Task: estimate the r2SCAN result for MgSnSe2 (R-3m).
Answer: vibrational free energy at 50 K 21 meV atom⁻¹, vibrational free energy at 100 K 14 meV atom⁻¹, vibrational free energy at 200 K -13 meV atom⁻¹, vibrational free energy at 298 K -51 meV atom⁻¹, vibrational free energy at 600 K -214 meV atom⁻¹ and vibrational free energy at 1000 K -489 meV atom⁻¹

Q: What does r2SCAN+rVV10 give for FeGeAsO (P4/nmm) (remark: In frozen waves, with the same functional and other k-points, the mode nearest to the one at 323 cm⁻¹ lies at 282, so that frequency is doubtful)?
A: The percentage change in lattice constant a for a volume change of 1% is 0.10 and the percentage lattice strain Δc/c at 1% volume dilatation is 0.79.

Task: estimate the r2SCAN+rVV10 result for tin monoxide (Pmn2<sub>1</sub>).
Answer: average phonon frequency of the Sn atoms 133 cm^-1 and average phonon frequency of the O atoms 383 cm^-1

Task: estimate the r2SCAN result for Nd3CuGeS7 (P63) (at 300 K).
Answer: lattice thermal conductivity (k<sub>L</sub>) 2.4 W/m·K, lattice thermal conductivity without isotope scattering 2.5 W/m·K, lattice thermal conductivity at a grain size of 100 nm 1.6 W/m·K, lattice contribution to the thermal diffusivity 1.4 mm²/s, constant-volume heat capacity 1.72 MJ/(m³ K) and specific-heat-weighted anharmonic phonon linewidth in percent of frequency 1.7

Task: estimate the HSE06+SOC result for negative charge carriers (e⁻) in orthorhombic stannous fluoride.
Answer: thermopower at room temperature for a doping level of 1e+18 cm⁻³ -541 uV/K, thermopower at room temperature for a doping level of 1e+19 cm⁻³ -344 uV/K, thermopower at room temperature for a doping level of 1e+20 cm⁻³ -165 uV/K and thermopower at room temperature for a doping level of 1e+21 cm⁻³ -56 uV/K

Task: estimate the HSE06+SOC result for holes in InAlSe2 (I4/mcm).
Answer: thermopower at 900 K for a doping level of 1e+18 cm⁻³ -1 uV/K, thermopower at 900 K for a doping level of 1e+19 cm⁻³ 1 uV/K, thermopower at 900 K for a doping level of 1e+20 cm⁻³ 20 uV/K and thermopower at 900 K for a doping level of 1e+21 cm⁻³ 73 uV/K

Task: estimate the r2SCAN result for HgMgS<sub>2</sub> (Cm).
Answer: electronic part of the relative permittivity (ε<sub>el</sub>) 5.61, ionic contribution to the dielectric constant 6.22, refractive index 2.37, optical birefringence 0.074, below-bandgap Fresnel reflectance 0.165 and electronic polarizability α<sub>e</sub> 14.0 Å³ per formula unit

Task: estimate the r2SCAN+SOC result for holes in AsSeS (C2/m) (remark: The undoped crystal's own electrons and holes change the coefficient by 10 μV/K or more up to 10¹⁹ per cm³ at 600 K and up to 10²⁰ at 900 K, and the second set's often at heavier doping and lower temperature too. Those values, of which some even have their sign reversed, hang on the gap, and on giving electrons and holes the same relaxation time. r2SCAN usually makes a gap too narrow. HSE06 gives these bands a gap of 0.69 eV).
Answer: thermopower at room temperature for a doping level of 1e+18 cm⁻³ 613 uV/K, thermopower at room temperature for a doping level of 1e+19 cm⁻³ 420 uV/K, thermopower at room temperature for a doping level of 1e+20 cm⁻³ 233 uV/K and thermopower at room temperature for a doping level of 1e+21 cm⁻³ 89 uV/K

Task: estimate the r2SCAN result for Pd<sub>4</sub>Sc<sub>5</sub>Si<sub>6</sub> (Immm).
Answer: elastic compliance S<sub>11</sub> at 0 K 6.38 1/TPa, elastic compliance S<sub>22</sub> at 0 K 5.13 1/TPa, elastic compliance S<sub>33</sub> at 0 K 5.95 1/TPa, elastic compliance S<sub>12</sub> at 0 K -2.14 1/TPa, elastic compliance S<sub>13</sub> at 0 K -1.43 1/TPa and elastic compliance S<sub>23</sub> at 0 K -1.24 1/TPa

Q: What does r2SCAN give for GaScSr<sub>2</sub>S<sub>5</sub> (Cmc2<sub>1</sub>)?
A: The C<sub>44</sub> is 25.9 GPa, the C<sub>55</sub> is 40.7 GPa and the C<sub>66</sub> is 34.7 GPa.

Task: estimate the HSE06+SOC result for electrons in Ba6OSe3S2 (C2/m).
Answer: thermopower at 600 K for a doping level of 1e+18 cm⁻³ -582 uV/K, thermopower at 600 K for a doping level of 1e+19 cm⁻³ -385 uV/K, thermopower at 600 K for a doping level of 1e+20 cm⁻³ -201 uV/K and thermopower at 600 K for a doping level of 1e+21 cm⁻³ -61 uV/K

Task: estimate the r2SCAN result for Pd2Sc2O7 (Fd-3m).
Answer: energy above the hull (EAH) 0.0 meV atom⁻¹, cohesive energy of the solid 5.34 eV per atom and density ρ 5.84 g/cm^3